{"compound": "wurtzite ZnO", "space_group": "P63mc", "system": "N on O's site next to interstitial Li, charge +1, spin 1/2, about Cs symmetry, nucleus: Zn with 3 O at 1.93 to 1.94 Å and 1 N at 2.18 Å, 2.18 Å from the atom with the most spin", "method": "DD-PBE0 on HSE06 geometries", "CQ(⁶⁷Zn) [MHz]": 35.3, "Voronoi spin population of the atom [electrons]": 0.064}